Computed values

thortveitite-type Sc2Ge2O7 [C2/m], at 3 GPa
functional: HSE06
longest Sc–neighbour distance in the first coordination sphere: 2.170 angstrom
ΔV/V: -1.865 %